At the r2SCAN+rVV10 level, a 2D slab of indium monotelluride (two layers, parallel, Te over Te) shows an ionization potential of 5.4 eV.